Crystal; Space group; System; Method; Result
Co2Pt; Cmcm; -2.4% uniaxial strain along [100]; GGA-PBEsol; "distance from Co to its farthest first-shell neighbor 2.666 Å; ⟨ε_⊥⟩ 0.882 %"
Co₄Ni; Immm, orthorhombic; biaxially strained by -1.6% in the (100) plane; r²SCAN; distance from Co to its farthest first-shell neighbor 2.492 Å
Ta3Co5; Cmmm; -1.2% uniaxial strain along [010]; r²SCAN; "distance from Co to its farthest first-shell neighbor 2.738 Å; ⟨ε_⊥⟩ 0.409 %"
Ru₃Ir₄Co; Amm2, orthorhombic; under uniaxial strain of -1.5% in the [100] direction; r²SCAN; "distance from Co to its farthest first-shell neighbor 2.708 Å; ⟨ε_⊥⟩ 0.446 %"